Calculated properties

We ran r²SCAN on the (103) As$_{4}$BCuSi$_{2}$ surface [I$\bar{4}$, no. 82] and found that its surface energy is 0.83 J/m2.